Simulation summary

MgFeO2 [Pmmm, #47]
functional: DFT-LDA
remark: doubtful
DOS within ~0.4 eV of E_F: 0.695 states/eV per atom

Zr2NbN3 [Cmmm, #65]
functional: TPSS
DOS within ~0.4 eV of E_F: 0.410 states/eV per atom

HfZrS3O [Amm2, #38]
functional: DFT (PBE)
DOS within ~0.4 eV of E_F: 0.065 states/eV per atom

W4GaS8 [F-43m, #216]
functional: GFN1-xTB (tight binding)
remark: doubtful: the average over energy may be far from the value at the Fermi level itself, and can even change the other way
DOS within ~0.4 eV of E_F: 0.392 states/eV per atom